DFT results

crystal & symmetry & theory & remark & highest-frequency Γ mode without LO–TO splitting [cm-1] \\
\hline
PbBi2HfO6 & R3 & MACE-MPA-0 (machine-learned potential) & without LO-TO splitting & 561 \\